{"compound": "monoclinic Al₂Ge₂O₇", "space_group": "C2/c", "method": "r2SCAN", "average phonon frequency of the Al atoms [cm^-1]": 448, "average phonon frequency of the Ge atoms [cm^-1]": 307, "average phonon frequency of the O atoms [cm^-1]": 511}
{"compound": "Ca2CuO2Br2", "space_group": "I4/mmm", "method": "r2SCAN+rVV10", "average phonon frequency of the Ca atoms [cm^-1]": 190, "average phonon frequency of the Cu atoms [cm^-1]": 227, "average phonon frequency of the O atoms [cm^-1]": 379, "average phonon frequency of the Br atoms [cm^-1]": 102}
{"compound": "triclinic O₂₄P₆Sb₃V", "space_group": "P1", "method": "r2SCAN+U", "average phonon frequency of the V atoms [cm^-1]": 314, "average phonon frequency of the Sb atoms [cm^-1]": 245, "average phonon frequency of the P atoms [cm^-1]": 651, "average phonon frequency of the O atoms [cm^-1]": 520}
{"compound": "langasite-type Ba₃Ga₂Ge₄O₁₄", "method": "r2SCAN", "average phonon frequency of the Ba atoms [cm^-1]": 107, "average phonon frequency of the Ga atoms [cm^-1]": 250, "average phonon frequency of the Ge atoms [cm^-1]": 289, "average phonon frequency of the O atoms [cm^-1]": 455}
{"compound": "tetragonal ZrFe₄Al₈ intermetallic", "space_group": "I4/mmm", "method": "r2SCAN", "average phonon frequency of the Zr atoms [cm^-1]": 145, "average phonon frequency of the Fe atoms [cm^-1]": 230, "average phonon frequency of the Al atoms [cm^-1]": 288}
{"compound": "orthorhombic silver scandium aluminum selenide (Ag₂ScAlSe₄)", "space_group": "Pmn2₁", "method": "r2SCAN+rVV10", "average phonon frequency of the Ag atoms [cm^-1]": 73, "average phonon frequency of the Sc atoms [cm^-1]": 219, "average phonon frequency of the Al atoms [cm^-1]": 306, "average phonon frequency of the Se atoms [cm^-1]": 143}
{"compound": "rhombohedral B₂MgO₆Zr", "space_group": "R3̄", "method": "r2SCAN", "average phonon frequency of the Mg atoms [cm^-1]": 297, "average phonon frequency of the Zr atoms [cm^-1]": 208, "average phonon frequency of the B atoms [cm^-1]": 895, "average phonon frequency of the O atoms [cm^-1]": 512}
{"compound": "orthorhombic hafnium iron silicide (HfFe₂Si₂)", "space_group": "Pbcm", "method": "r2SCAN", "average phonon frequency of the Hf atoms [cm^-1]": 126, "average phonon frequency of the Fe atoms [cm^-1]": 220, "average phonon frequency of the Si atoms [cm^-1]": 331}
{"compound": "monoclinic manganese tin selenide (MnSnSe₄)", "space_group": "P2/m", "method": "r2SCAN+rVV10", "⟨ω_ph⟩ [cm^-1]": 150, "Debye temp. (from avg. phonon frequency) [K]": 287, "largest phonon band gap [cm^-1]": 0, "vibrational zero-point energy [meV atom⁻¹]": 27.8, "constant-volume specific heat capacity at 298 K [J/g·K]": 0.291}
{"compound": "ZrSi2-type hafnium disilicide", "method": "r2SCAN", "average phonon frequency of the Hf atoms [cm^-1]": 138, "average phonon frequency of the Si atoms [cm^-1]": 301}
{"compound": "tetragonal As₂F₂OSr₂Ti₂", "space_group": "I4/mmm", "method": "r2SCAN", "average phonon frequency of the Sr atoms [cm^-1]": 129, "average phonon frequency of the Ti atoms [cm^-1]": 218, "average phonon frequency of the As atoms [cm^-1]": 153, "average phonon frequency of the O atoms [cm^-1]": 421, "average phonon frequency of the F atoms [cm^-1]": 258}
{"compound": "monoclinic Mo₂O₁₆P₄Sr", "space_group": "P2₁/c", "method": "r2SCAN+U", "average phonon frequency of the Sr atoms [cm^-1]": 113, "average phonon frequency of the Mo atoms [cm^-1]": 266, "average phonon frequency of the P atoms [cm^-1]": 640, "average phonon frequency of the O atoms [cm^-1]": 513}
{"compound": "monoclinic Al₂BaO₆Te", "space_group": "C2/c", "method": "r2SCAN", "average phonon frequency of the Ba atoms [cm^-1]": 118, "average phonon frequency of the Al atoms [cm^-1]": 459, "average phonon frequency of the Te atoms [cm^-1]": 188, "average phonon frequency of the O atoms [cm^-1]": 438}
{"compound": "cubic Ti₃Pt intermetallic", "space_group": "Pm3̄n", "method": "r2SCAN", "average phonon frequency of the Ti atoms [cm^-1]": 204, "average phonon frequency of the Pt atoms [cm^-1]": 111}
{"compound": "tetragonal cobalt palladium phosphide (CoPdP)", "space_group": "P4/nmm", "method": "r2SCAN", "average phonon frequency of the Co atoms [cm^-1]": 249, "average phonon frequency of the Pd atoms [cm^-1]": 115, "average phonon frequency of the P atoms [cm^-1]": 332}
{"compound": "monoclinic AsCu₃SSe₃", "space_group": "Cm", "method": "r2SCAN", "average phonon frequency of the Cu atoms [cm^-1]": 125, "average phonon frequency of the As atoms [cm^-1]": 173, "average phonon frequency of the Se atoms [cm^-1]": 147, "average phonon frequency of the S atoms [cm^-1]": 248}
{"compound": "monoclinic yttrium gallium oxide (Y₄Ga₂O₉)", "space_group": "P2₁/c", "method": "r2SCAN", "average phonon frequency of the Y atoms [cm^-1]": 184, "average phonon frequency of the Ga atoms [cm^-1]": 261, "average phonon frequency of the O atoms [cm^-1]": 424}
{"compound": "sulphotsumoite (Bi₃STe₂)", "method": "r2SCAN+rVV10", "⟨ω_ph⟩ [cm^-1]": 95, "Debye temp. (from avg. phonon frequency) [K]": 182, "largest phonon band gap [cm^-1]": 0, "vibrational zero-point energy [meV atom⁻¹]": 17.6, "constant-volume specific heat capacity at 298 K [J/g·K]": 0.160}
{"compound": "rhombohedral barium cobalt scandium oxide (Ba₃CoScO₆)", "space_group": "R3̄c", "method": "r2SCAN+U", "average phonon frequency of the Ba atoms [cm^-1]": 114, "average phonon frequency of the Co atoms [cm^-1]": 307, "average phonon frequency of the Sc atoms [cm^-1]": 298, "average phonon frequency of the O atoms [cm^-1]": 383}
{"compound": "tetragonal pentatantalum trisilicide", "method": "r2SCAN", "average phonon frequency of the Ta atoms [cm^-1]": 141, "average phonon frequency of the Si atoms [cm^-1]": 338}
{"compound": "orthorhombic silver cobalt palladium oxide (AgCoPdO₄)", "space_group": "Imma", "method": "r2SCAN+U", "average phonon frequency of the Ag atoms [cm^-1]": 111, "average phonon frequency of the Co atoms [cm^-1]": 338, "average phonon frequency of the Pd atoms [cm^-1]": 254, "average phonon frequency of the O atoms [cm^-1]": 494}
{"compound": "tetragonal Ba₄Ga₂S₅Te₂", "space_group": "P4/mbm", "method": "r2SCAN+rVV10", "average phonon frequency of the Ba atoms [cm^-1]": 87, "average phonon frequency of the Ga atoms [cm^-1]": 174, "average phonon frequency of the Te atoms [cm^-1]": 102, "average phonon frequency of the S atoms [cm^-1]": 208}
{"compound": "tetragonal nickel tantalum oxide (NiTaO₄)", "space_group": "I4₁md", "method": "r2SCAN+U", "average phonon frequency of the Ni atoms [cm^-1]": 277, "average phonon frequency of the Ta atoms [cm^-1]": 154, "average phonon frequency of the O atoms [cm^-1]": 446}
{"compound": "trigonal Cd₂SSe", "space_group": "P3m1", "method": "r2SCAN+rVV10", "average phonon frequency of the Cd atoms [cm^-1]": 99, "average phonon frequency of the Se atoms [cm^-1]": 152, "average phonon frequency of the S atoms [cm^-1]": 242}
{"compound": "Ba7Ge(BO3)6", "space_group": "R-3", "method": "r2SCAN", "average phonon frequency of the Ba atoms [cm^-1]": 101, "average phonon frequency of the Ge atoms [cm^-1]": 264, "average phonon frequency of the B atoms [cm^-1]": 879, "average phonon frequency of the O atoms [cm^-1]": 456}
{"compound": "monoclinic bismuth copper oxide (BiCuO₂)", "space_group": "P2₁/m", "method": "r2SCAN+rVV10", "average phonon frequency of the Bi atoms [cm^-1]": 105, "average phonon frequency of the Cu atoms [cm^-1]": 174, "average phonon frequency of the O atoms [cm^-1]": 398}
{"compound": "trigonal bismuth tin telluride (Bi₂Sn₂Te₅)", "space_group": "P3̄m1", "method": "r2SCAN+rVV10", "average phonon frequency of the Bi atoms [cm^-1]": 66, "average phonon frequency of the Sn atoms [cm^-1]": 76, "average phonon frequency of the Te atoms [cm^-1]": 89}
{"compound": "rhombohedral magnesium mercury telluride (MgHgTe₂)", "space_group": "R3m", "method": "r2SCAN+rVV10", "average phonon frequency of the Mg atoms [cm^-1]": 226, "average phonon frequency of the Hg atoms [cm^-1]": 59, "average phonon frequency of the Te atoms [cm^-1]": 101}
{"compound": "triclinic strontium manganese nitride (Sr₂MnN₃)", "space_group": "P1̄", "method": "r2SCAN", "average phonon frequency of the Sr atoms [cm^-1]": 132, "average phonon frequency of the Mn atoms [cm^-1]": 343, "average phonon frequency of the N atoms [cm^-1]": 450}
{"compound": "hexagonal indium molybdenum telluride (InMo₃Te₃)", "space_group": "P6₃/m", "method": "r2SCAN+rVV10", "⟨ω_ph⟩ [cm^-1]": 141, "Debye temp. (from avg. phonon frequency) [K]": 270, "largest phonon band gap [cm^-1]": 0, "vibrational zero-point energy [meV atom⁻¹]": 26.2, "constant-volume specific heat capacity at 298 K [J/g·K]": 0.212}
{"compound": "orthorhombic BaGa₂O₃S", "space_group": "Imm2", "method": "r2SCAN", "average phonon frequency of the Ba atoms [cm^-1]": 88, "average phonon frequency of the Ga atoms [cm^-1]": 236, "average phonon frequency of the O atoms [cm^-1]": 420, "average phonon frequency of the S atoms [cm^-1]": 262}
{"compound": "orthorhombic Cd₂OSe", "space_group": "Cmc2₁", "method": "r2SCAN", "⟨ω_ph⟩ [cm^-1]": 177, "Debye temp. (from avg. phonon frequency) [K]": 340, "largest phonon band gap [cm^-1]": 88, "vibrational zero-point energy [meV atom⁻¹]": 32.9, "constant-volume specific heat capacity at 298 K [J/g·K]": 0.286}